Relaxed structures from a DFT study of an adlayer of acac on Al/Cu-terminated θ-CuAl2(101)

They can include metastable forms and reference structures, such as a clean host or a free molecule. Learned potentials proposed many of the starting structures, and made any amorphous part.

A slab (Al48C5Cu24H7O2), relaxed in rev-vdW-DF2 with the first 30 atoms held:
86
Lattice="12.0884 0 0 -3.0221 11.6434 0 0 0 27.5" pbc="T T F"
Al 3.979 2.763 6
Al 10.023 2.763 6
Al 0.957 6.644 6
Al 7.001 6.644 6
Al -2.065 10.525 6
Al 3.979 10.525 6
Cu 0 1.254 6.348
Cu 6.044 1.254 6.348
Cu 3.022 5.135 6.348
Cu 9.066 5.135 6.348
Cu 0 9.016 6.348
Cu 6.044 9.016 6.348
Al 0.957 3.626 6.696
Al 7.001 3.626 6.696
Al 3.979 7.507 6.696
Al 10.023 7.507 6.696
Al 0.957 11.388 6.696
Al 7.001 11.388 6.696
Al 2.065 1.235 7.896
Al 8.11 1.235 7.896
Al -0.957 5.116 7.896
Al 5.088 5.116 7.896
Al 2.065 8.997 7.896
Al 8.11 8.997 7.896
Cu 3.022 3.607 8.244
Cu 9.066 3.607 8.244
Cu 0 7.488 8.244
Cu 6.044 7.488 8.244
Cu 3.022 11.369 8.244
Cu 9.066 11.369 8.244
Al 5.073 2.087 8.588
Al 11.123 2.085 8.589
Al 2.044 5.961 8.578
Al 8.092 5.965 8.591
Al -0.96 9.846 8.614
Al 5.038 9.839 8.602
Al 7.015 3.576 9.747
Al 3.992 7.439 9.725
Al 7.007 11.324 9.743
Al 0.97 3.565 9.756
Al 10.034 7.447 9.759
Al 0.969 11.344 9.782
Cu 3.007 2.044 10.13
Cu 9.065 2.045 10.135
Cu -0.017 5.92 10.139
Cu 9.054 9.809 10.148
Cu 6.035 5.925 10.155
Cu 2.971 9.846 10.259
Al 0.977 0.502 10.498
Al 7.011 0.522 10.492
Al 4.018 4.359 10.482
Al 10.03 4.378 10.511
Al 7.032 8.24 10.509
Al 0.956 8.276 10.496
Al 5.031 2.006 11.648
Al 11.101 2.002 11.649
Al 2.036 5.827 11.589
Al 5.081 9.763 11.602
Al 8.075 5.877 11.657
Al -0.958 9.789 11.658
Cu 3.045 0.437 12.021
Cu 9.113 0.435 12.022
Cu 0.026 4.308 12.036
Cu 6.083 4.291 12.037
Cu 3.094 8.098 11.96
Cu 9.11 8.2 12.039
Al 1.685 2.526 12.346
Al 7.735 2.53 12.317
Al -1.341 6.408 12.339
Al 7.731 10.298 12.339
Al 4.699 6.336 12.363
Al 1.912 10.611 12.556
O 1.635 9.126 13.659
O 3.013 11.406 13.818
H 2.088 6.805 14.897
C 2.031 8.924 14.888
C 3.283 11.038 15.03
H 8.139 0.435 15.256
H 0.526 7.489 15.36
C 1.614 7.619 15.475
C 2.816 9.841 15.59
C 7.183 0.329 15.796
H 6.724 1.33 15.817
H 1.896 7.525 16.53
H 3.1 9.602 16.613
H 4.349 11.627 16.819

A slab (Al48C5Cu24H7O2), relaxed in rev-vdW-DF2 with the first 30 atoms held:
86
Lattice="12.0884 0 0 -3.0221 11.6434 0 0 0 27.5" pbc="T T F"
Al 3.979 2.763 6
Al 10.023 2.763 6
Al 0.957 6.644 6
Al 7.001 6.644 6
Al -2.065 10.525 6
Al 3.979 10.525 6
Cu 0 1.254 6.348
Cu 6.044 1.254 6.348
Cu 3.022 5.135 6.348
Cu 9.066 5.135 6.348
Cu 0 9.016 6.348
Cu 6.044 9.016 6.348
Al 0.957 3.626 6.696
Al 7.001 3.626 6.696
Al 3.979 7.507 6.696
Al 10.023 7.507 6.696
Al 0.957 11.388 6.696
Al 7.001 11.388 6.696
Al 2.065 1.235 7.896
Al 8.11 1.235 7.896
Al -0.957 5.116 7.896
Al 5.088 5.116 7.896
Al 2.065 8.997 7.896
Al 8.11 8.997 7.896
Cu 3.022 3.607 8.244
Cu 9.066 3.607 8.244
Cu 0 7.488 8.244
Cu 6.044 7.488 8.244
Cu 3.022 11.369 8.244
Cu 9.066 11.369 8.244
Al 5.063 2.072 8.594
Al 11.134 2.086 8.606
Al 2.026 5.968 8.556
Al 8.095 5.954 8.601
Al -0.974 9.853 8.579
Al 5.069 9.851 8.585
Al 3.985 7.453 9.736
Al 10.005 7.498 9.708
Al 0.995 3.579 9.752
Al 7.005 3.56 9.757
Al 0.972 11.318 9.756
Al 7.015 11.322 9.754
Cu 9.036 2.035 10.137
Cu 6.034 5.92 10.143
Cu 3.01 9.802 10.135
Cu 9.042 9.797 10.143
Cu 3.005 2.034 10.174
Cu -0.061 5.97 10.175
Al 0.992 0.42 10.486
Al 6.995 0.488 10.502
Al 4.026 4.339 10.511
Al 9.99 4.393 10.494
Al 0.935 8.289 10.504
Al 7.007 8.256 10.502
Al 2.1 5.94 11.429
Al 11.079 1.945 11.56
Al 5.037 1.969 11.667
Al 8.041 5.897 11.704
Al -1.037 9.716 11.707
Al 5.035 9.755 11.652
Cu 0.017 4.253 11.886
Cu 3.042 0.377 12.018
Cu 9.072 0.415 12.025
Cu 6.066 4.3 12.043
Cu 3.049 8.199 12.027
Cu 9.044 8.206 12.046
Al 1.602 2.368 12.342
Al 7.69 2.493 12.338
Al 4.718 6.427 12.32
Al -1.407 6.476 12.293
Al 1.663 10.266 12.337
Al 7.693 10.278 12.349
O -0.507 5.62 13.696
O 1.32 3.335 13.891
H 4.017 3.806 14.343
H 0.237 8.177 14.375
C 0.294 6.063 14.642
C 1.945 4.13 14.713
C 1.41 5.363 15.116
C 3.298 3.702 15.181
C 0.004 7.434 15.163
H -1.067 7.539 15.393
H 3.289 2.638 15.463
H 1.995 5.897 15.865
H 3.664 4.311 16.016
H 0.602 7.676 16.049

A slab (Al48C5Cu24H7O2), relaxed in rev-vdW-DF2 with the first 30 atoms held:
86
Lattice="12.0884 0 0 -3.0221 11.6434 0 0 0 27.5" pbc="T T F"
Al 3.979 2.763 6
Al 10.023 2.763 6
Al 0.957 6.644 6
Al 7.001 6.644 6
Al -2.065 10.525 6
Al 3.979 10.525 6
Cu 0 1.254 6.348
Cu 6.044 1.254 6.348
Cu 3.022 5.135 6.348
Cu 9.066 5.135 6.348
Cu 0 9.016 6.348
Cu 6.044 9.016 6.348
Al 0.957 3.626 6.696
Al 7.001 3.626 6.696
Al 3.979 7.507 6.696
Al 10.023 7.507 6.696
Al 0.957 11.388 6.696
Al 7.001 11.388 6.696
Al 2.065 1.235 7.896
Al 8.11 1.235 7.896
Al -0.957 5.116 7.896
Al 5.088 5.116 7.896
Al 2.065 8.997 7.896
Al 8.11 8.997 7.896
Cu 3.022 3.607 8.244
Cu 9.066 3.607 8.244
Cu 0 7.488 8.244
Cu 6.044 7.488 8.244
Cu 3.022 11.369 8.244
Cu 9.066 11.369 8.244
Al 5.073 2.088 8.587
Al 11.123 2.086 8.589
Al 2.044 5.962 8.579
Al 8.092 5.966 8.591
Al -0.96 9.846 8.614
Al 5.038 9.839 8.602
Al 7.015 3.577 9.746
Al 3.992 7.44 9.724
Al 7.007 11.324 9.743
Al 0.97 3.565 9.756
Al 10.034 7.447 9.759
Al 0.969 11.344 9.782
Cu 3.007 2.045 10.13
Cu 9.066 2.046 10.135
Cu -0.017 5.92 10.139
Cu 9.054 9.809 10.148
Cu 6.035 5.926 10.155
Cu 2.971 9.848 10.259
Al 0.979 0.502 10.498
Al 7.012 0.523 10.492
Al 4.016 4.361 10.482
Al 10.03 4.378 10.511
Al 7.032 8.24 10.509
Al 0.957 8.278 10.499
Al 5.032 2.007 11.646
Al 11.102 2.002 11.649
Al 2.035 5.83 11.592
Al 5.082 9.764 11.601
Al 8.076 5.877 11.658
Al -0.958 9.79 11.659
Cu 3.047 0.438 12.022
Cu 9.114 0.436 12.02
Cu 0.027 4.309 12.036
Cu 6.082 4.292 12.037
Cu 3.094 8.1 11.959
Cu 9.11 8.2 12.039
Al 1.686 2.527 12.346
Al 7.737 2.533 12.314
Al -1.34 6.409 12.34
Al 7.732 10.298 12.339
Al 4.699 6.338 12.363
Al 1.92 10.621 12.56
O 1.642 9.146 13.676
O 3.032 11.42 13.812
H 2.093 6.824 14.909
C 2.057 8.944 14.897
C 3.324 11.05 15.018
H 8.193 0.431 15.211
H 0.548 7.525 15.404
C 1.639 7.643 15.495
C 2.862 9.854 15.585
C 7.244 0.334 15.768
H 6.796 1.34 15.794
H 1.943 7.549 16.544
H 3.163 9.614 16.603
H 4.424 11.633 16.788

A slab (Al48C5Cu24H7O2), relaxed in rev-vdW-DF2 with the first 30 atoms held:
86
Lattice="12.0884 0 0 -3.0221 11.6434 0 0 0 27.5" pbc="T T F"
Al 3.979 2.763 6
Al 10.023 2.763 6
Al 0.957 6.644 6
Al 7.001 6.644 6
Al -2.065 10.525 6
Al 3.979 10.525 6
Cu 0 1.254 6.348
Cu 6.044 1.254 6.348
Cu 3.022 5.135 6.348
Cu 9.066 5.135 6.348
Cu 0 9.016 6.348
Cu 6.044 9.016 6.348
Al 0.957 3.626 6.696
Al 7.001 3.626 6.696
Al 3.979 7.507 6.696
Al 10.023 7.507 6.696
Al 0.957 11.388 6.696
Al 7.001 11.388 6.696
Al 2.065 1.235 7.896
Al 8.11 1.235 7.896
Al -0.957 5.116 7.896
Al 5.088 5.116 7.896
Al 2.065 8.997 7.896
Al 8.11 8.997 7.896
Cu 3.022 3.607 8.244
Cu 9.066 3.607 8.244
Cu 0 7.488 8.244
Cu 6.044 7.488 8.244
Cu 3.022 11.369 8.244
Cu 9.066 11.369 8.244
Al 5.031 2.064 8.581
Al 11.122 2.074 8.619
Al 2.054 5.967 8.596
Al 8.066 5.956 8.597
Al -0.986 9.834 8.579
Al 5.072 9.854 8.584
Al 7.016 3.531 9.693
Al 0.964 3.606 9.739
Al 10.016 7.447 9.743
Al 3.976 7.491 9.716
Al 0.976 11.311 9.711
Al 7.016 11.321 9.765
Cu 9.05 2.027 10.15
Cu -0.04 5.938 10.123
Cu 3.009 9.805 10.134
Cu 9.048 9.798 10.144
Cu 2.966 2.066 10.222
Cu 5.994 5.949 10.212
Al 0.94 0.476 10.522
Al 7.038 0.451 10.497
Al 3.97 4.387 10.497
Al 10.023 4.374 10.488
Al 0.962 8.275 10.478
Al 6.994 8.268 10.509
Al 5.067 1.945 11.578
Al 1.979 5.914 11.606
Al 8.084 5.885 11.611
Al 11.047 2.004 11.691
Al -1.011 9.715 11.651
Al 5.015 9.717 11.7
Cu 3.069 0.342 11.942
Cu 6.138 4.22 11.907
Cu 9.086 0.39 12.043
Cu -0.01 4.325 11.992
Cu 3.019 8.19 12.006
Cu 9.081 8.18 12.035
Al -1.348 6.411 12.335
Al 7.698 10.253 12.345
Al 7.711 2.445 12.355
Al 1.56 2.497 12.352
Al 4.629 6.425 12.354
Al 1.678 10.25 12.355
H 3.186 4.335 13.355
O 2.105 2.246 14.098
O 4.989 5.858 14.074
C 3.567 4.036 14.338
C 2.982 2.867 14.833
C 4.571 4.877 14.824
H 6.035 3.916 16.039
C 3.291 2.214 16.146
C 5.291 4.727 16.127
H 2.717 1.285 16.23
H 4.364 1.983 16.223
H 5.827 5.656 16.353
H 3.032 2.874 16.987
H 4.615 4.474 16.952

A slab (Al48C5Cu24H7O2), relaxed in rev-vdW-DF2 with the first 30 atoms held:
86
Lattice="12.0884 0 0 -3.0221 11.6434 0 0 0 27.5" pbc="T T F"
Al 3.979 2.763 6
Al 10.023 2.763 6
Al 0.957 6.644 6
Al 7.001 6.644 6
Al -2.065 10.525 6
Al 3.979 10.525 6
Cu 0 1.254 6.348
Cu 6.044 1.254 6.348
Cu 3.022 5.135 6.348
Cu 9.066 5.135 6.348
Cu 0 9.016 6.348
Cu 6.044 9.016 6.348
Al 0.957 3.626 6.696
Al 7.001 3.626 6.696
Al 3.979 7.507 6.696
Al 10.023 7.507 6.696
Al 0.957 11.388 6.696
Al 7.001 11.388 6.696
Al 2.065 1.235 7.896
Al 8.11 1.235 7.896
Al -0.957 5.116 7.896
Al 5.088 5.116 7.896
Al 2.065 8.997 7.896
Al 8.11 8.997 7.896
Cu 3.022 3.607 8.244
Cu 9.066 3.607 8.244
Cu 0 7.488 8.244
Cu 6.044 7.488 8.244
Cu 3.022 11.369 8.244
Cu 9.066 11.369 8.244
Al 5.065 2.083 8.585
Al 11.124 2.101 8.583
Al 2.04 5.946 8.604
Al 8.077 5.955 8.578
Al -0.999 9.842 8.6
Al 5.074 9.844 8.603
Al 7.014 3.566 9.731
Al 10.046 7.422 9.701
Al 3.963 7.457 9.736
Al 6.996 11.378 9.712
Al 0.977 3.564 9.768
Al 0.955 11.328 9.751
Cu 3.013 2.044 10.14
Cu 9.055 2.048 10.143
Cu 2.988 9.813 10.129
Cu -0.001 5.916 10.157
Cu 6.018 5.95 10.187
Cu 9.015 9.837 10.219
Al 0.961 0.511 10.514
Al 6.992 0.521 10.493
Al 10.086 4.334 10.495
Al 3.97 4.41 10.539
Al 0.976 8.241 10.51
Al 6.999 8.28 10.473
Al 8.112 5.827 11.582
Al -0.974 9.766 11.612
Al 4.994 9.786 11.633
Al 5.033 2.011 11.657
Al 11.078 1.964 11.696
Al 2.076 5.902 11.702
Cu 9.16 8.108 11.918
Cu 3.056 0.427 12.037
Cu 9.059 0.439 12.012
Cu 0.054 4.294 12.049
Cu 6.064 4.309 11.987
Cu 3.042 8.191 12.019
Al 1.686 2.512 12.344
Al 7.712 2.539 12.335
Al 1.68 10.28 12.342
Al -1.329 6.354 12.354
Al 4.997 6.768 12.396
Al 7.62 10.289 12.357
O 5.971 7.31 13.836
O 7.737 9.486 13.95
H 6.235 4.9 14.963
C 6.487 7.01 14.98
C 8.057 8.974 15.09
H -2.014 9.621 15.246
C 6.008 5.751 15.632
C 7.467 7.808 15.595
H 4.912 5.784 15.739
C 9.146 9.675 15.842
H 8.898 10.742 15.946
H 6.469 5.577 16.611
H 7.824 7.469 16.567
H 9.327 9.236 16.83

A slab (Al48C10Cu24H14O4), relaxed in rev-vdW-DF2 with the first 30 atoms held:
100
Lattice="12.0884 0 0 -3.0221 11.6434 0 0 0 27.5" pbc="T T F"
Al 3.979 2.763 6
Al 10.023 2.763 6
Al 0.957 6.644 6
Al 7.001 6.644 6
Al -2.065 10.525 6
Al 3.979 10.525 6
Cu 0 1.254 6.348
Cu 6.044 1.254 6.348
Cu 3.022 5.135 6.348
Cu 9.066 5.135 6.348
Cu 0 9.016 6.348
Cu 6.044 9.016 6.348
Al 0.957 3.626 6.696
Al 7.001 3.626 6.696
Al 3.979 7.507 6.696
Al 10.023 7.507 6.696
Al 0.957 11.388 6.696
Al 7.001 11.388 6.696
Al 2.065 1.235 7.896
Al 8.11 1.235 7.896
Al -0.957 5.116 7.896
Al 5.088 5.116 7.896
Al 2.065 8.997 7.896
Al 8.11 8.997 7.896
Cu 3.022 3.607 8.244
Cu 9.066 3.607 8.244
Cu 0 7.488 8.244
Cu 6.044 7.488 8.244
Cu 3.022 11.369 8.244
Cu 9.066 11.369 8.244
Al 5.064 2.071 8.594
Al 11.083 2.079 8.605
Al 2.067 5.969 8.606
Al 8.065 5.971 8.595
Al -0.968 9.849 8.59
Al 5.067 9.849 8.576
Al 0.963 3.562 9.746
Al 6.999 3.584 9.689
Al 10.035 7.454 9.735
Al 7.02 11.327 9.711
Al 3.99 7.459 9.781
Al 0.971 11.325 9.759
Cu 2.998 2.039 10.138
Cu 0.001 5.931 10.137
Cu 3.006 9.799 10.124
Cu 9.067 9.807 10.143
Cu 5.99 5.97 10.243
Cu 9.012 2.089 10.263
Al 0.979 0.479 10.515
Al 7.028 0.497 10.479
Al 3.981 4.401 10.495
Al 10.066 4.386 10.491
Al 0.982 8.263 10.506
Al 7.032 8.271 10.482
Al 5.087 1.969 11.585
Al 11.131 2.003 11.611
Al 8.098 5.876 11.588
Al 5.041 9.734 11.606
Al 2.072 5.914 11.66
Al -0.981 9.76 11.662
Cu 6.126 4.213 11.917
Cu 9.151 0.343 11.953
Cu 3.064 0.435 12.041
Cu 0.067 4.328 12.03
Cu 3.058 8.2 12.033
Cu 9.125 8.181 12.025
Al 1.699 2.538 12.338
Al -1.309 6.427 12.316
Al 7.745 10.243 12.335
Al 1.699 10.293 12.343
Al 7.97 2.779 12.565
Al 4.943 6.73 12.581
O 7.58 1.362 13.729
O 4.618 5.25 13.689
O 9.049 3.593 13.842
O 6.082 7.475 13.853
H 5.047 2.815 14.671
C 5.168 4.929 14.824
C 7.982 1.162 14.95
C 6.511 6.985 14.971
H 4.985 10.686 14.965
C 9.288 3.246 15.064
H 8.409 7.926 15.055
H -0.944 4.248 15.299
H 3.649 3.565 15.445
C 4.748 3.609 15.381
H 3.437 11.388 15.437
C 6.102 5.743 15.475
C 4.527 11.507 15.547
C 8.789 2.071 15.644
C 7.512 7.827 15.694
C 10.176 4.179 15.824
H 9.744 5.193 15.806
H 7.118 8.846 15.828
H 5.193 3.408 16.363
H 6.517 5.402 16.422
H 4.814 11.413 16.601
H 9.068 1.838 16.67
H 7.793 7.403 16.666
H 10.335 3.859 16.86

A slab (Al48C10Cu24H14O4), relaxed in rev-vdW-DF2 with the first 30 atoms held:
100
Lattice="12.0884 0 0 -3.0221 11.6434 0 0 0 27.5" pbc="T T F"
Al 3.979 2.763 6
Al 10.023 2.763 6
Al 0.957 6.644 6
Al 7.001 6.644 6
Al -2.065 10.525 6
Al 3.979 10.525 6
Cu 0 1.254 6.348
Cu 6.044 1.254 6.348
Cu 3.022 5.135 6.348
Cu 9.066 5.135 6.348
Cu 0 9.016 6.348
Cu 6.044 9.016 6.348
Al 0.957 3.626 6.696
Al 7.001 3.626 6.696
Al 3.979 7.507 6.696
Al 10.023 7.507 6.696
Al 0.957 11.388 6.696
Al 7.001 11.388 6.696
Al 2.065 1.235 7.896
Al 8.11 1.235 7.896
Al -0.957 5.116 7.896
Al 5.088 5.116 7.896
Al 2.065 8.997 7.896
Al 8.11 8.997 7.896
Cu 3.022 3.607 8.244
Cu 9.066 3.607 8.244
Cu 0 7.488 8.244
Cu 6.044 7.488 8.244
Cu 3.022 11.369 8.244
Cu 9.066 11.369 8.244
Al 5.076 2.087 8.59
Al 11.111 2.088 8.576
Al 2.017 5.961 8.605
Al 8.087 5.953 8.595
Al -1.001 9.852 8.596
Al 5.089 9.851 8.607
Al 0.975 3.566 9.713
Al 3.985 7.444 9.746
Al 10.021 7.467 9.693
Al 0.968 11.336 9.735
Al 7.014 3.564 9.759
Al 7.011 11.342 9.781
Cu 3.022 2.046 10.144
Cu 9.049 2.039 10.124
Cu 6.02 5.921 10.138
Cu 3.023 9.813 10.137
Cu 9.011 9.853 10.242
Cu -0.054 5.971 10.263
Al 0.985 0.512 10.482
Al 7.024 0.503 10.505
Al 3.999 4.362 10.515
Al 10.049 4.38 10.479
Al 0.999 8.269 10.491
Al 7.001 8.284 10.494
Al 11.083 1.975 11.606
Al 2.064 5.886 11.613
Al 8.108 5.852 11.586
Al -0.969 9.76 11.588
Al 5.062 1.999 11.662
Al 5.093 9.796 11.661
Cu 9.143 8.098 11.919
Cu 3.079 0.42 12.025
Cu 9.099 0.44 12.032
Cu 0.084 4.226 11.957
Cu 6.085 4.317 12.042
Cu 3.089 8.21 12.031
Al 1.701 2.483 12.335
Al 7.742 2.533 12.343
Al 4.722 6.421 12.339
Al 1.713 10.311 12.315
Al -1.095 6.668 12.559
Al 7.964 10.617 12.575
O 10.605 5.258 13.731
O 7.652 9.135 13.685
O -0.025 7.497 13.834
O 9.092 11.375 13.848
H 8.091 6.714 14.685
C 8.19 8.83 14.83
H 11.01 2.962 15.001
C -1.103 5.081 14.962
C -2.582 10.903 14.979
H 2.323 0.231 15.085
C 0.186 7.176 15.069
H 2.026 8.203 15.328
H 6.68 7.453 15.445
C 7.779 7.507 15.39
H 9.46 3.669 15.455
C 9.102 9.661 15.489
C 10.549 3.789 15.572
C 1.418 0.12 15.711
C -0.32 6.008 15.658
H 1.005 1.134 15.832
C 1.046 8.132 15.831
H 0.603 9.14 15.786
H 8.218 7.315 16.376
H 9.505 9.334 16.446
H 10.827 3.707 16.629
H -0.063 5.796 16.695
H -1.331 11.351 16.69
H 1.186 7.832 16.877

A slab (Al48C10Cu24H14O4), relaxed in rev-vdW-DF2 with the first 30 atoms held:
100
Lattice="12.0884 0 0 -3.0221 11.6434 0 0 0 27.5" pbc="T T F"
Al 3.979 2.763 6
Al 10.023 2.763 6
Al 0.957 6.644 6
Al 7.001 6.644 6
Al -2.065 10.525 6
Al 3.979 10.525 6
Cu 0 1.254 6.348
Cu 6.044 1.254 6.348
Cu 3.022 5.135 6.348
Cu 9.066 5.135 6.348
Cu 0 9.016 6.348
Cu 6.044 9.016 6.348
Al 0.957 3.626 6.696
Al 7.001 3.626 6.696
Al 3.979 7.507 6.696
Al 10.023 7.507 6.696
Al 0.957 11.388 6.696
Al 7.001 11.388 6.696
Al 2.065 1.235 7.896
Al 8.11 1.235 7.896
Al -0.957 5.116 7.896
Al 5.088 5.116 7.896
Al 2.065 8.997 7.896
Al 8.11 8.997 7.896
Cu 3.022 3.607 8.244
Cu 9.066 3.607 8.244
Cu 0 7.488 8.244
Cu 6.044 7.488 8.244
Cu 3.022 11.369 8.244
Cu 9.066 11.369 8.244
Al 5.064 2.071 8.595
Al 11.083 2.079 8.605
Al 2.068 5.97 8.607
Al 8.065 5.971 8.595
Al -0.968 9.85 8.59
Al 5.067 9.849 8.576
Al 0.964 3.563 9.746
Al 6.999 3.585 9.688
Al 10.035 7.454 9.735
Al 7.02 11.327 9.71
Al 3.99 7.46 9.782
Al 0.971 11.325 9.759
Cu 2.998 2.039 10.138
Cu 0.001 5.931 10.137
Cu 3.006 9.8 10.124
Cu 9.067 9.807 10.143
Cu 5.99 5.971 10.243
Cu 9.012 2.09 10.262
Al 0.978 0.48 10.515
Al 7.027 0.497 10.481
Al 3.981 4.402 10.496
Al 10.067 4.387 10.491
Al 0.982 8.264 10.506
Al 7.031 8.272 10.482
Al 5.086 1.97 11.585
Al 11.131 2.004 11.612
Al 8.099 5.877 11.587
Al 5.04 9.736 11.608
Al 2.072 5.914 11.66
Al -0.981 9.761 11.662
Cu 6.127 4.213 11.916
Cu 9.152 0.344 11.952
Cu 3.064 0.435 12.042
Cu 0.068 4.328 12.03
Cu 3.058 8.201 12.033
Cu 9.125 8.182 12.024
Al 1.7 2.538 12.339
Al -1.309 6.428 12.314
Al 7.746 10.244 12.334
Al 1.699 10.294 12.343
Al 7.967 2.774 12.566
Al 4.944 6.732 12.58
O 7.567 1.372 13.743
O 4.62 5.256 13.693
O 9.049 3.596 13.835
O 6.085 7.482 13.847
H 5.049 2.823 14.676
C 5.176 4.938 14.826
C 7.968 1.182 14.966
C 6.518 6.995 14.965
H 8.419 7.93 15.043
H 4.961 10.706 15.002
C 9.281 3.263 15.063
H -0.944 4.252 15.303
C 4.758 3.618 15.387
H 3.66 3.577 15.46
C 6.112 5.753 15.472
H 3.417 11.42 15.467
C 4.507 11.535 15.576
C 8.776 2.095 15.653
C 7.522 7.838 15.683
C 10.168 4.202 15.816
H 9.747 5.219 15.773
H 7.131 8.859 15.809
H 5.21 3.417 16.366
H 6.531 5.413 16.418
H 4.793 11.45 16.631
H 9.051 1.873 16.683
H 7.801 7.42 16.658
H 10.312 3.9 16.86

A slab (Al48C10Cu24H14O4), relaxed in rev-vdW-DF2 with the first 30 atoms held:
100
Lattice="12.0884 0 0 -3.0221 11.6434 0 0 0 27.5" pbc="T T F"
Al 3.979 2.763 6
Al 10.023 2.763 6
Al 0.957 6.644 6
Al 7.001 6.644 6
Al -2.065 10.525 6
Al 3.979 10.525 6
Cu 0 1.254 6.348
Cu 6.044 1.254 6.348
Cu 3.022 5.135 6.348
Cu 9.066 5.135 6.348
Cu 0 9.016 6.348
Cu 6.044 9.016 6.348
Al 0.957 3.626 6.696
Al 7.001 3.626 6.696
Al 3.979 7.507 6.696
Al 10.023 7.507 6.696
Al 0.957 11.388 6.696
Al 7.001 11.388 6.696
Al 2.065 1.235 7.896
Al 8.11 1.235 7.896
Al -0.957 5.116 7.896
Al 5.088 5.116 7.896
Al 2.065 8.997 7.896
Al 8.11 8.997 7.896
Cu 3.022 3.607 8.244
Cu 9.066 3.607 8.244
Cu 0 7.488 8.244
Cu 6.044 7.488 8.244
Cu 3.022 11.369 8.244
Cu 9.066 11.369 8.244
Al 5.076 2.087 8.59
Al 11.111 2.087 8.576
Al 2.016 5.96 8.605
Al 8.085 5.951 8.594
Al -1.001 9.852 8.595
Al 5.089 9.85 8.606
Al 0.976 3.564 9.711
Al 3.985 7.444 9.746
Al 10.02 7.465 9.687
Al 0.969 11.334 9.736
Al 7.015 3.562 9.759
Al 7.012 11.34 9.781
Cu 3.023 2.044 10.144
Cu 9.05 2.037 10.124
Cu 6.02 5.92 10.138
Cu 3.023 9.812 10.137
Cu 9.012 9.85 10.243
Cu -0.055 5.971 10.263
Al 0.987 0.507 10.482
Al 7.026 0.501 10.505
Al 4 4.36 10.515
Al 10.05 4.378 10.479
Al 1 8.267 10.491
Al 7.004 8.282 10.496
Al 11.085 1.971 11.607
Al 8.108 5.85 11.584
Al 2.064 5.884 11.61
Al -0.968 9.756 11.589
Al 5.063 1.998 11.662
Al 5.093 9.794 11.659
Cu 9.15 8.092 11.916
Cu 3.081 0.418 12.025
Cu 9.102 0.437 12.033
Cu 0.085 4.223 11.952
Cu 6.086 4.315 12.041
Cu 3.089 8.208 12.03
Al 1.7 2.479 12.336
Al 7.742 2.53 12.343
Al 4.72 6.417 12.338
Al 1.712 10.306 12.316
Al -1.097 6.657 12.568
Al 7.963 10.608 12.581
O 10.593 5.241 13.732
O 7.631 9.129 13.688
O -0.014 7.464 13.845
O 9.106 11.347 13.853
H 8.058 6.69 14.669
C 8.181 8.804 14.822
C -1.09 5.034 14.95
H 11.006 2.915 14.958
C -2.554 10.853 14.97
H 2.373 0.136 15.052
C 0.23 7.11 15.065
H 2.096 8.097 15.293
H 9.467 3.628 15.442
H 6.657 7.442 15.435
C 7.756 7.484 15.377
C 10.559 3.738 15.546
C 9.119 9.613 15.473
C -0.273 5.935 15.643
C 1.476 0.044 15.692
H 1.09 1.066 15.825
C 1.13 8.033 15.823
H 0.706 9.05 15.812
H 8.195 7.283 16.362
H 9.534 9.268 16.419
H 10.851 3.638 16.598
H 0.01 5.697 16.667
H -1.268 11.262 16.664
H 1.293 7.707 16.857
